Simulation summary

Formula, Space group, System, Method, Remark, Result
interstitial O near the interfaces of the ZrO2/SiO2/Si(001) structure, -, "0.9 Å into the amorphous SiO2 from interface 1, the upper (001) face of Si against SiO2, bonded to 2 Si at charge +1, bonded to 2 Si at charge -2, Fermi level at the VBM of Si, against O2 molecules", HISS, one site in one model; the defect moves or rebonds away from this site; not converged with the cell's size; its depth differs with its charge; not checked against measurements, defect formation energy E_f for q = -2 -1.58 eV
rutile GeO2, P42/mnm, "S migration by the vacancy mechanism, path: the lowest for long-range travel, on O's site, paired with a vacancy of O, charge 0", DFT-HSE06, a rival form or path lies close; not checked against measurements, "ΔP_min, lowest principal value of the transition-state elastic dipole tensor less the orientational average of the ground-state one (P > 0 for expansion) 14.5 eV; ΔP2 (ΔP1 ≤ ΔP2 ≤ ΔP3), principal values of the saddle-point elastic dipole minus the orientation-averaged ground-state dipole, positive = expansive 20.7 eV; highest principal value of the activation elastic dipole tensor (saddle point minus orientation-averaged ground state, positive for expansion) 28.9 eV"
Ta4N3, "I4/mmm, tetragonal", "Mg diffusing interstitially, vacancy-ordered rock-salt structure", PBEsol on r2SCAN geometries, not checked against measurements, "barrier to migration parallel to the (001) plane 2.66 eV; upper bound on the 3D migration barrier 3.14 eV; transition-state solution energy of Mg, highest saddle, vs. elemental bulk Mg 10.49 eV"
YAG (Y3Al5O12), "Ia-3d, cubic", "Cd at the Al position, on the 16a site with 6 O neighbours at a mean 1.92 Å", DFT-HSE06, -, "closest cadmium–oxygen distance, charge state +1 2.12 Å; Cd off-site displacement, q = +1 0.00 Å; closest cadmium–oxygen distance, charge state 0 2.13 Å; Cd off-site displacement, q = 0 0.00 Å; closest cadmium–oxygen distance, charge state -1 2.21 Å; Cd off-site displacement, q = -1 0.00 Å"
monoclinic HfO2, P21/c, "Lu on Hf's site next to Si on Hf's site, charge 0, spin 1/2, about C1 symmetry, nucleus: Lu with 7 O at 2.13 to 2.85 Å, part of the defect, 4.64 Å from the atom with the most spin", DD-PBE0 on HSE06 geometries, "a lower, rearranged state exists; the isotropic part lacks core polarization", ¹⁷⁵Lu isotropic hyperfine coupling constant A_iso 7.92 MHz; anisotropic ¹⁷⁵Lu hyperfine constant b (A∥ = a + 2b) 2.98 MHz
dissociation of Co(CO)3(NO)* into Co(CO)3* and NO* on the Si-terminated CoSi2(111) slab precovered by N(CH3)2 at 2.7 per nm², -, 1.12 nm² cell, harmonic transition-state theory on r2SCAN+rVV10//rev-vdW-DF2, "the same calculation in rev-vdW-DF2 missed its lab check on clean surfaces' barriers; any barrier to entering the layer is left out; DFT didn't follow the whole path; may be too fast, as any rise to the separated fragments isn't counted", "common logarithm of the reaction probability per surface collision from the gas phase at 300 °C, layer blocking not included -1.7"
clean GaAs(111)B-2×2, -, "reaction GaCl3(g) → GaCl2* + Cl* (dissociative adsorption) at two atoms of one trimer (bare As and bare As), 1.66 nm² cell", transition-state theory on r2SCAN+rVV10, this method missed its lab check on barriers, "log10 r (r in s⁻¹ per free site), from the gas phase at 1 Torr and 400 °C -1.6; log10 r (r in s⁻¹ per free site), from the gas phase at 1 Torr and 550 °C -0.9; log10 r (r in s⁻¹ per free site), from the gas phase at 1 Torr and 700 °C -0.4; common logarithm of the rate constant in s⁻¹ for the adsorbed reactant to cross the barrier at 400 °C 3.5; common logarithm of the rate constant in s⁻¹ for the adsorbed reactant to cross the barrier at 550 °C 5.2; common logarithm of the rate constant in s⁻¹ for the adsorbed reactant to cross the barrier at 700 °C 6.4"
a-InGaZnO (In:Ga:Zn = 1:3:2), -, "Ga atom (bonded to 6 O; 3.89 Å from the defect) at interstitial H (charge +1; as a hydroxyl; nearest metals Zn at 2.3 Å, In at 2.6 Å, Ga at 2.8 Å, Zn at 2.9 Å and Ga at 2.9 Å)", LAK on r2SCAN geometries, such values missed their lab check; a learned potential made the glass; includes a lasting rearrangement of the glass, ⁷¹Ga QCC (C_Q) 20.3 MHz
Al_4/ML-MoTe2 (ML = monolayer), -, "lowest form found, unreacted with the surface", r2SCAN+rVV10, this method missed its lab check, "binding energy per atom relative to isolated adatoms (positive = bound) 0.70 eV; ΔE per atom relative to bulk metal 1.60 eV; average energy per atom needed to remove all atoms of the cluster from the surface to vacuum as free atoms 2.14 eV; fragmentation energy, N → 2 + 2 atoms, both fragments adsorbed 2.13 eV"
a-InGaZnO (In:Ga:Zn = 1:4:1), -, "O atom (bonded to 2 In, 1 Ga and 1 Zn; 3.54 Å from the defect) at interstitial H (charge +1; as a hydroxyl; nearest metals Ga at 2.2 Å, Zn at 2.4 Å, Ga at 2.7 Å, In at 2.8 Å and In at 2.9 Å)", HSE06 on r2SCAN geometries, "such values missed their lab check; a learned potential made the glass; the sign means little, as η is near 1", ¹⁷O quadrupole coupling constant (C_Q) 2.72 MHz
MoF6(a) → MoF5(a) + F(a) on Si-terminated Mo3Si(110) predosed to a coverage of 7.4 Cl atoms/nm², -, 1.35 nm² cell, harmonic transition-state theory on r2SCAN+rVV10//rev-vdW-DF2, "the same calculation in rev-vdW-DF2 missed its lab check on clean surfaces' barriers; the layer rearranges into a higher form than its reference, and a lower one may exist; any barrier to entering the layer is left out; may be too fast, as any rise to the separated fragments isn't counted", "common logarithm of the reaction probability per surface collision from the gas phase at 300 °C, layer blocking not included 0.0"
a shorted capacitor of polar (Pca21) Hf0.5Zr0.5O2 (001) on Ti-ended TiN(111) and under Mo(110), -, "8 cation planes thick, ordered alloy, rock-salt TiN and bcc Mo strained to fit the film, abrupt single-domain model, polarization counted from cubic fluorite, polarized away from the top interface, planes counted from the interface that the polarization points away from", r2SCAN+rVV10, not checked against measurements; the film became distorted at an interface, g(EF) for cation layer 1 0.11 per eV per cation; g(EF) for cation layer 2 0.0074 per eV per cation; g(EF) for cation layer 3 0.00043 per eV per cation; g(EF) for cation layer 4 8.5e-05 per eV per cation; g(EF) for cation layer 5 0.00051 per eV per cation; g(EF) for cation layer 6 0.0080 per eV per cation